{"formula": "Al1 Pt5(10-10) surface", "sg": "P-62m", "case": "4.1 Å slab", "xc": "GGA-PBEsol", "density of states within about 0.2 eV of the Fermi level [states/eV per atom]": 1.665}
{"formula": "SrIrIn2", "sg": "Cmcm", "xc": "DFT-LDA", "density of states within about 0.2 eV of the Fermi level [states/eV per atom]": 0.507}
{"formula": "Pt7 Si2 Zr1(100) surface", "sg": "I4/mmm", "case": "4.0 Å slab", "xc": "optPBE-vdW", "density of states within about 0.2 eV of the Fermi level [states/eV per atom]": 0.668}
{"formula": "P1 Si1 Ta1", "case": "(100)-oriented film, thickness ≈ 8 Å, indices referred to the ordered cell, W substituted for the outermost Ta", "xc": "mBEEF", "density of states within about 0.2 eV of the Fermi level [states/eV per atom]": 0.215}
{"formula": "Cu5 Pt1 Sc6(010) surface", "sg": "Cmmm", "case": "6.8 Å slab", "xc": "HSE", "density of states within about 0.2 eV of the Fermi level [states/eV per atom]": 0.606}
{"formula": "Ir2 Ru1 Si2(0001) surface", "sg": "P-3m1", "case": "10.2 Å slab", "xc": "r²SCAN", "density of states within about 0.2 eV of the Fermi level [states/eV per atom]": 0.538}
{"formula": "VCr4Al", "sg": "P4/mmm", "case": "(101) surface, 5.5 Å film", "xc": "GGA-PBEsol", "density of states within about 0.2 eV of the Fermi level [states/eV per atom]": 0.900, "spin polarisation near the Fermi level [%]": 4.37, "largest spin moment on one atom [μB]": 0.471}
{"formula": "Ag2 Al4 La3", "case": "(001)-oriented film, thickness ≈ 8 Å, indices referred to the ordered cell, In substituted for the outermost Al", "xc": "GGA-PBEsol", "density of states within about 0.2 eV of the Fermi level [states/eV per atom]": 0.574}
{"formula": "Eu1 F1 Sb1 Zn1", "sg": "P4/nmm", "xc": "r²SCAN", "density of states within about 0.2 eV of the Fermi level [states/eV per atom]": 2.035, "spin polarisation near the Fermi level [%]": 99.01, "largest spin moment on one atom [μB]": 6.552}
{"formula": "Fe2 Pd6 V1", "sg": "Fmmm", "xc": "GGA-PBEsol", "remark": "doubtful", "density of states within about 0.2 eV of the Fermi level [states/eV per atom]": 0.804, "spin polarisation near the Fermi level [%]": -47.96, "largest spin moment on one atom [μB]": 2.852}
{"formula": "C3 Mo2 Zr2", "sg": "R3m", "xc": "vdW-DF3-opt1", "density of states within about 0.2 eV of the Fermi level [states/eV per atom]": 0.598}
{"formula": "Ge4 V1 W1(110) surface", "sg": "P4/mmm", "case": "4.6 Å slab", "xc": "HSE", "remark": "doubtful", "density of states within about 0.2 eV of the Fermi level [states/eV per atom]": 0.446}
{"formula": "Ag2 Au3 In2(100) surface", "sg": "C2/m", "case": "11.8 Å slab", "xc": "r²SCAN", "density of states within about 0.2 eV of the Fermi level [states/eV per atom]": 0.264}
{"formula": "CoNiCuAl3", "sg": "P4mm", "case": "(110) surface, 4.1 Å film", "xc": "PBEsol+SOC", "density of states within about 0.2 eV of the Fermi level [states/eV per atom]": 0.745, "largest spin moment on one atom [μB]": 0.466, "largest orbital moment on one atom, in size [μB]": 0.043}
{"formula": "gallium-III", "sg": "I4/mmm", "xc": "GGA-PBEsol", "density of states within about 0.2 eV of the Fermi level [states/eV per atom]": 0.353, "mean Fermi velocity [10⁵ m/s]": 17.31}
{"formula": "Bi2SbTe", "sg": "R-3m", "case": "(10-10) surface, 8.0 Å film", "xc": "SOGGA", "remark": "doubtful", "density of states within about 0.2 eV of the Fermi level [states/eV per atom]": 0.487}
{"formula": "Mo1 Nb1 W2", "sg": "Immm", "xc": "MS0", "density of states within about 0.2 eV of the Fermi level [states/eV per atom]": 0.416, "mean Fermi velocity [10⁵ m/s]": 7.789}
{"formula": "Ca1 Hf2 N4 Sc1(110) surface", "sg": "Imma", "case": "11.4 Å slab", "xc": "r2SCAN+D3(BJ)-ATM", "density of states within about 0.2 eV of the Fermi level [states/eV per atom]": 0.117}
{"formula": "Au1 Sn4(110) surface", "sg": "I41/a", "case": "8.8 Å slab", "xc": "GGA-PBEsol", "density of states within about 0.2 eV of the Fermi level [states/eV per atom]": 0.451}
{"formula": "Rh1 Ru4 Sc5(101) surface", "sg": "P4/mmm", "case": "9.3 Å slab", "xc": "optB86b-vdW", "density of states within about 0.2 eV of the Fermi level [states/eV per atom]": 0.948}
{"formula": "Pt2 S1 Se5 Ta1", "sg": "Cm", "xc": "SG4", "density of states within about 0.2 eV of the Fermi level [states/eV per atom]": 0.439}
{"formula": "Pt2Au", "case": "(0001) film, about 14 Å thick ({111} on the underlying cubic axes), with Ni for the outermost Pt", "xc": "HLE17", "density of states within about 0.2 eV of the Fermi level [states/eV per atom]": 1.220, "spin polarisation near the Fermi level [%]": -60.92, "largest spin moment on one atom [μB]": 0.666}
{"formula": "PdAuIn2", "case": "(110) film, about 12 Å thick, with Ag for the outermost In", "xc": "GGA-PBEsol", "density of states within about 0.2 eV of the Fermi level [states/eV per atom]": 0.322}
{"formula": "Ge1 La1 Rh1(11-20) surface", "sg": "P63/mmc", "case": "6.4 Å slab", "xc": "HSEsol", "density of states within about 0.2 eV of the Fermi level [states/eV per atom]": 0.804}
{"formula": "Al1 Au1", "sg": "P4/nmm", "xc": "r2SCAN+D4", "density of states within about 0.2 eV of the Fermi level [states/eV per atom]": 0.263, "mean Fermi velocity [10⁵ m/s]": 8.399}
{"formula": "Ag1 Au3 Zn4(11-20) surface", "sg": "R-3m", "case": "6.6 Å slab", "xc": "WC", "density of states within about 0.2 eV of the Fermi level [states/eV per atom]": 0.285}
{"formula": "Mg3ZrAu2", "sg": "Pmc21", "case": "(110) surface, 12.1 Å film", "xc": "GGA-PBEsol", "density of states within about 0.2 eV of the Fermi level [states/eV per atom]": 0.561}
{"formula": "Au6 Hf2 Ru1", "sg": "C2/m", "xc": "BLYP", "density of states within about 0.2 eV of the Fermi level [states/eV per atom]": 0.367}
{"formula": "Co1 Rh2 Sn1", "sg": "I4/mmm", "xc": "MS1", "density of states within about 0.2 eV of the Fermi level [states/eV per atom]": 0.421, "mean Fermi velocity [10⁵ m/s]": 6.152, "spin polarisation near the Fermi level [%]": 12.32, "largest spin moment on one atom [μB]": 2.004}
{"formula": "Mn1 Mo1 P2(11-20) surface", "sg": "P63/mmc", "case": "6.4 Å slab", "xc": "r²SCAN", "remark": "doubtful: the cell isn't fully relaxed", "density of states within about 0.2 eV of the Fermi level [states/eV per atom]": 0.422, "spin polarisation near the Fermi level [%]": -9.59, "largest spin moment on one atom [μB]": 3.678}
{"formula": "Sr2Pd", "case": "(001) film, about 10 Å thick", "xc": "PBEsol+SOC", "density of states within about 0.2 eV of the Fermi level [states/eV per atom]": 0.613}
{"formula": "Co3 Fe1 Sc2(10-10) surface", "sg": "P63/mmc", "case": "8.4 Å slab", "xc": "HSE", "density of states within about 0.2 eV of the Fermi level [states/eV per atom]": 0.317, "spin polarisation near the Fermi level [%]": 21.18, "largest spin moment on one atom [μB]": 2.983}